Computed values

With r²SCAN-D4//PBE0-D3(BJ), we obtain for the gas-phase reaction Zn(OtBu)2 + H2O → Zn(OH)(OtBu) + tBuOH (remark: not checked against measurements) an enthalpy change of the reaction at 298 K of 2.4 kJ/mol. With r²SCAN ΔSCF on r²SCAN+rVV10 geometries, we obtain for a Si atom (in Cl2Si; bonded to 2 Cl, and to 3 Ru of the surface) of reacted Si2Cl6 (split into ClSi (on Ru), 3 × Cl (on Ru) and Cl2Si (on Ru)) on bare Ru(0001) (coverage 0.99 per nm²) (remark: not checked against measurements; other products may be lower) a Si 2p3/2 core-level shift relative to Si bonded to 3 Cl and one Si in gas-phase Si2Cl6 after adding the work function of the adsorbate-free surface of -3.54 eV, an initial-state component of the Si 2p3/2 binding-energy shift with respect to Si bonded to 3 Cl and another Si in the free Si2Cl6 molecule (vacuum-referenced by adding the adsorbate-free surface's work function) of -0.76 eV and a ΔBE_final-state(Si 2p3/2) relative to Si bonded to 3 Cl and Si in Si2Cl6(g) after adding Φ of the adsorbate-free surface of -2.78 eV. Calculations on Fe diffusion via vacancies in orthorhombic NiSi in Pnma (substitutional on the Ni site, paired with a Ni vacancy, b < a < c setting) with RPBE on r²SCAN geometries (remark: not checked against measurements; an upper bound; activation energies built on it missed their lab check) yield an activation energy for migration in the [010] direction of 2.42 eV, an upper-bound activation energy for migration in three dimensions of 2.87 eV and a highest saddle-point energy for solute jumps, relative to the most stable solute–vacancy pair of 2.42 eV. With r²SCAN+rVV10, we obtain for ZrO2, tetragonal, S.G. P42/nmc (in-plane cell vectors of the polar phase's (101) plane scaled by +3% biaxial strain, own orientation of lowest energy) (remark: not checked against measurements; the tetragonal cell is distorted, and is tetragonal only on average) a one third of the trace of the optical dielectric tensor of 5.02.